Computed values

formula  space group  case  functional  result
V3AlO6F2  #59  -  r2SCAN+U  G 91 GPa; modulus of elasticity 229 GPa
Hf2Y2N3  #12  -  DFT-r2SCAN  bulk modulus B 166 GPa
ordered Mg0.5Hg0.25Zn0.25Te  #82  -  r2SCAN+rVV10  total magnetic moment per atom 0.0 Bohr magnetons per atom
PdMg2Ca  #63  -  r2SCAN, from the Fermi surface  average plasma frequency 5.24 eV
half-Heusler RhHfSb  #216  gap: HSE06, wavelength: 248, period: 100, width: 30, height: 150  Meep, on r2SCAN with the gap of HSE06  ER of the wire-grid polarizer (WGP) at 248 nm 42.2 dB; WGP transmittance at 248 nm 36 %
ordered K0.5Li0.5ZnAs  #164  -  r2SCAN+rVV10  atomic volume 21 Å^3/atom
CsCu3SeS2  P42/mmc  -  DFT-r2SCAN  G 23 GPa; modulus of elasticity 62 GPa
In2MgCu2S5  #8  -  perturbation theory (r2SCAN)  AMSET input high-frequency relative permittivity 7.3
GaCuTeSe  #9  temperature: 600, bands: hse06, carriers: holes, doping: 19  perturbation theory (r2SCAN)  AMSET input high-frequency relative permittivity 10.6
Sc2AgAsTe2  #166  -  r2SCAN+rVV10  mass density 6.11 g/cm3; energy relative to competing phases 26 meV per atom; cohesive energy per atom 4.41 eV atom⁻¹; DOS(E_F) 0.07 per eV per atom
GaOs4Ge3  #146  -  r2SCAN+rVV10  formation enthalpy 0.1 eV atom⁻¹
Re3Nb2Ta2  #139  -  DFT-PBEsol  phonon contribution to the resistivity at T = 300 K along the best-conducting axis, including spin-orbit effects 6.12 micro-ohm cm; resistivity anisotropy ρ_max/ρ_min with SOC 1.64; electrical resistivity due to phonon scattering at 77 K in the Ziman approximation, with spin-orbit interaction 0.90 micro-ohm cm; phonon-limited temperature coefficient of resistivity α (300 K, SOC included) 0.372 % per K; electron transport lifetime τ_tr at 300 K (Drude model, SOC included) 31.6 fs; PBEsol plasma energy including spin-orbit coupling 4.69 eV